Computed values

Crystal	Case	Functional	Remark	Negative of the energy of occupied level 14 relative to vacuum, counted from the highest, degenerate levels grouped [eV]
gaseous AlMe2(iPr)	name: isopropyldimethylaluminium	G0W0@ωB97X-D3(BJ)//ωB97X-D3(BJ)	not checked against measurements	24.4